Computed values

Task: estimate the DFT-HSE06 result for a two-dimensional crystal of PtZrTiS6.
Answer: electron affinity (EA) 5.01 eV

Q: What does HSE06@PBE give for a sheet of KBiCl4?
A: The electron affinity (EA) is 4.40 eV.